First-principles data

## Cl-passivated Si(111), reaction BH3(g) + Cl* → BH2* + HCl(g) (exchange with a surface group; the two bonds swap partners) at a surface Si atom, periodic surface cell, 1.15 nm²
r2SCAN+rVV10 results
ZPE contribution to the overall reaction energy, with reactants and products both at infinite separation: -0.02 eV

## clean α-quartz SiO2(0001) terminated with Si–O–Si bridges, reaction ZrCp(NMe2)3 → Zr(C5H5)(NMe2)2* + NMe2* (dissociative adsorption), slab area 1.44 nm² per cell
r2SCAN+rVV10 results
remark: another bond may react more easily; may be largely strain
ZPVE correction to the reaction energy from separated reactants to the product: 0.06 eV